DFT results

| crystal | symmetry | method | bulk modulus [GPa] |
|---|---|---|---|
| Na₂YAgI₂Br₄ | P1 | hybrid DFT (HSE06) | 15 |